First-principles data

compound	system	theory	remark	result
bixbyite Y₂O₃	bismuth replacing yttrium, -3 charge state, spin-1/2, at the Y site with 6 O neighbors at an average distance of 2.28 Å, near-C1 symmetry	PBEsol on HSE06 geometries	this charge is never the stable one	net unpaired spin on all bismuth atoms combined 0.44 electrons; net unpaired spin on all oxygen atoms combined 0.41 electrons; net unpaired spin on all yttrium atoms combined 0.15 electrons
bixbyite In₂O₃	bismuth replacing indium, +1 charge state, spin-1/2, at the In site with 6 O neighbors at an average distance of 2.19 Å, near-C2 symmetry	HSE	-	net unpaired spin on all bismuth atoms combined 0.19 electrons; net unpaired spin on all indium atoms combined 0.01 electrons; net unpaired spin on all oxygen atoms combined 0.80 electrons